DFT results

orthorhombic BaCd2O3 in Pmmn, No. 59, (110) slab, slab: large
functional: the study of adsorption in HSE06+D4 (starting from r²SCAN's structures)
OH adsorption energy (HSE06+D4): 1.31 eV

monoclinic Gd5Y3O12 in C2/c, No. 15, (111) slab, slab: large
functional: the study of adsorption in HSE06+D4 (starting from r²SCAN's structures)
OH adsorption energy (HSE06+D4): 0.81 eV

tetragonal SrAu2Zn9 in I41/amd, No. 141, (110) slab
functional: the study of adsorption in HSE06+D4 (starting from r²SCAN's structures)
OH adsorption energy (HSE06+D4): -1.12 eV
adsorption energy of chlorine from HSE06 with the D4 dispersion correction: -1.96 eV
difference in adsorption energies (Cl minus OH) at the HSE06-D4 level: -0.84 eV

La2Ni2Au in Cmmm, (010) surface
functional: the study of adsorption in HSE06+D4 (starting from r²SCAN's structures)
OH adsorption energy (HSE06+D4): -1.24 eV
adsorption energy of chlorine from HSE06 with the D4 dispersion correction: -2.43 eV
difference in adsorption energies (Cl minus OH) at the HSE06-D4 level: -1.19 eV

In2O3 in Pbcn, (100) surface
functional: the study of adsorption in HSE06+D4 (starting from r²SCAN's structures)
OH adsorption energy (HSE06+D4): 1.655 eV

hexagonal Ca5V3O13 in P63/m, No. 176, (10-11) slab
functional: the study of adsorption in HSE06+D4 (starting from r²SCAN's structures)
OH adsorption energy (HSE06+D4): 0.27 eV

wolframite-type ScNbO4 in P2/c, (010) surface
functional: the study of adsorption in HSE06+D4 (starting from r²SCAN's structures)
OH adsorption energy (HSE06+D4): 2.001 eV

monoclinic magnesium dimolybdate in P21/c, No. 14, (001) slab
functional: the study of adsorption in HSE06+D4 (starting from r²SCAN's structures)
OH adsorption energy (HSE06+D4): 2.45 eV

tetragonal Dy2Mo3O12 in P-421m, No. 113, (201) slab
functional: the study of adsorption in HSE06+D4 (starting from r²SCAN's structures)
OH adsorption energy (HSE06+D4): 1.79 eV

AlGeO3 in P-31m, (10-10) surface, slab: large
functional: the study of adsorption in HSE06+D4 (starting from r²SCAN's structures)
OH adsorption energy (HSE06+D4): 1.45 eV

hexagonal lanthanum sesquioxide, (01-11) slab
functional: the study of adsorption in HSE06+D4 (starting from r²SCAN's structures)
OH adsorption energy (HSE06+D4): 1.13 eV